Computed values

According to revPBE, the (100) ordered Zr₀.₅Hf₀.₅O₂ surface [I-4m2, no. 119] (4.0 Å slab) has a CBM depth below vacuum of 2.61 eV.
According to B3LYP, a sheet of S₄SnZr [P2/m, no. 10] (1-layer-thick film) has a CBM depth below vacuum of 5.88 eV.
At the r2SCAN level, a sheet of AlGa₅S₃Se₃ (remark: doubtful) shows a CBM depth below vacuum of 3.48 eV.
According to PBEsol, a neutral sulfur-on-selenium antisite (SSe) in a sheet of ordered GaSe₀.₅S₀.₅ (simulation box of 32 atoms) has a CBM depth below vacuum of 3.86 eV.
According to PBEsol, the (0001) tin dioxide surface [P3₂21, no. 154] (6.3 Å slab) has a CBM depth below vacuum of 6.39 eV. Experiment gives SnO2 (P42/mnm) an electron affinity of 4.8 eV.
According to HSE06@PBE, a sheet of massicot (lead(II) oxide) (layer count 2) has a CBM depth below vacuum of 2.24 eV.
At the r2SCAN+D3(BJ)-ATM level, a sheet of ordered Cd₀.₅Mg₀.₅Cl₂ [C2/m, no. 12] (layer count 5) shows a CBM depth below vacuum of 3.51 eV.
At the PW91 level, the (111) surface plane of strontiofluorite (strontium fluoride) (10.0 Å slab) shows a CBM depth below vacuum of 0.63 eV.
At the LDA level, the (001) cesium tetrabromoaluminate surface [Pnma, no. 62] (10.3 Å slab) shows a CBM depth below vacuum of 3.10 eV.
According to revPBE, the (100) ordered AlP₀.₈As₀.₂ surface [I-4, no. 82] (17.6 Å slab) has a CBM depth below vacuum of 4.45 eV.
According to PBE, the (11-20) As₃Ga₂In surface [P3m1, no. 156] (4.2 Å slab) has a CBM depth below vacuum of 3.69 eV.
At the PBE+D3(BJ) level, the (110) surface of Mg2Si [Fm-3m] (8.9 Å film) shows a CBM depth below vacuum of 3.27 eV.
At the PBE level, the (100) ordered InP₀.₆As₀.₄ surface [I-4m2, no. 119] (6.4 Å slab) shows a CBM depth below vacuum of 4.44 eV.
At the LDA level, the (110) NaCl-type thallium iodide surface (15.1 Å slab) shows a CBM depth below vacuum of 3.40 eV. In the lab, TlI (Cmcm) shows an electron affinity of 3 eV (p-type).
At the r2SCAN level, the (010) surface of Ga3PAs2 [Imm2] (6.0 Å film) shows a CBM depth below vacuum of 4.76 eV.
According to PBE, the (001) surface of InGaAlN3 [P21] (14.6 Å film) has a CBM depth below vacuum of 4.29 eV.